the gas-phase electron-impact dissociative ionization e + TaH2F → TaHF⁺ + H + 2e was studied in B2GP-PLYP-D3(BJ)//ωB97X-D3(BJ) (remark: not checked against measurements), where its thermodynamic energy threshold E_thr at 0 K equals 10.77 eV.
the gas-phase ion-pair formation e⁻ + RhCp(C2H4)2 → Rh(C2H4)2⁺ + Cp⁻ + e⁻ was studied in B2GP-PLYP-D3(BJ)//ωB97X-D3(BJ) (remark: not checked against measurements; a ground state's spin is unsure), where its thermodynamic energy threshold E_thr at 0 K equals 8.84 eV.
the gas-phase ion-pair formation e⁻ + MoH2F4 → MoHF4⁺ (rearranged) + H⁻ + e⁻ was studied in r²SCAN-D4//ωB97X-D3(BJ) (remark: not checked against measurements; lacks the spin-orbit correction), where its thermodynamic energy threshold E_thr at 0 K equals 10.62 eV.
Within CCSD(T)//ωB97X-D3(BJ), electron-impact ion-pair formation from gas-phase SnFCl giving SnF⁺ and Cl⁻ (remark: not checked against measurements) is found to have a thermodynamic energy threshold E_thr at 0 K of 7.73 eV.
Within r²SCAN-D4//ωB97X-D3(BJ), the gas-phase dissociative ionization e⁻ + ReO2Cl3 → ReOCl3⁺ + O + 2 e⁻ (remark: not checked against measurements) is found to have a thermodynamic energy threshold E_thr at 0 K of 13.53 eV.
Within r²SCAN-D4//ωB97X-D3(BJ), the gas-phase dissociative ionization e⁻ + CoCl2(NHMe2) → CoCl2⁺ + HNMe2 + 2 e⁻ (remark: not checked against measurements) is found to have a thermodynamic energy threshold E_thr at 0 K of 11.29 eV.
the gas-phase dissociative ionization e⁻ + AlCl(NH2)2 → AlCl(NH2)⁺ + NH2 + 2 e⁻ was studied in r²SCAN-D4//ωB97X-D3(BJ) (remark: not checked against measurements), where its thermodynamic energy threshold E_thr at 0 K equals 11.74 eV.
the gas-phase dissociative ionization e⁻ + SiCl2(NEt2) → SiCl2⁺ + NEt2 + 2 e⁻ was studied in PBE0-D3(BJ)//ωB97X-D3(BJ) (remark: not checked against measurements), where its thermodynamic energy threshold E_thr at 0 K equals 11.76 eV.
Within B2GP-PLYP-D3(BJ)//ωB97X-D3(BJ), the gas-phase dissociative electron attachment e⁻ + Hf(NH2)2(NMe2)2 → Hf(NH2)(NMe2)2⁻ + NH2 (remark: not checked against measurements) is found to have a thermodynamic energy threshold E_thr at 0 K of 4.34 eV.
dissociative electron ionisation of an isolated GeF4(NH3) molecule into GeF4⁺, neutral NH3 and 2 outgoing electrons was studied in ωB97M-V//ωB97X-D3(BJ) (remark: not checked against measurements), where its thermodynamic energy threshold E_thr at 0 K equals 15.41 eV.
Within PBE0-D3(BJ)//ωB97X-D3(BJ), the gas-phase electron-impact dissociative ionization e + CH3Cl → CH3⁺ + Cl + 2e is found to have a thermodynamic energy threshold E_thr at 0 K of 13.53 eV.
Within PBE0-D3(BJ)//ωB97X-D3(BJ), the gas-phase DEA channel ZnCl2(thf) + e⁻ → ZnCl2⁻ + THF (thf: tetrahydrofuran) (remark: not checked against measurements) is found to have a thermodynamic energy threshold E_thr at 0 K of -0.38 eV.
the electron-induced fragmentation of a free Pt(O2CH) molecule into a singly charged platinum cation, neutral O2CH and 2 outgoing electrons was studied in ωB97M-V//ωB97X-D3(BJ) (remark: not checked against measurements; includes a large, rough spin-orbit shift), where its thermodynamic energy threshold E_thr at 0 K equals 11.79 eV.
dissociative electron ionisation of an isolated NH2I molecule giving neutral NHI, H⁺ and 2 outgoing electrons was studied in ωB97M-V//ωB97X-D3(BJ) (remark: not checked against measurements), where its thermodynamic energy threshold E_thr at 0 K equals 17.51 eV.
Within CCSD(T)//ωB97X-D3(BJ), the gas-phase ion-pair formation e⁻ + LaCl2I → LaClI⁺ + Cl⁻ + e⁻ (remark: not checked against measurements) is found to have a thermodynamic energy threshold E_thr at 0 K of 7.71 eV.
the gas-phase dissociative ionization e⁻ + SiCl(OH)2 → SiCl(OH)⁺ + OH + 2 e⁻ was studied in CCSD(T)//ωB97X-D3(BJ) (remark: not checked against measurements), where its thermodynamic energy threshold E_thr at 0 K equals 12.87 eV.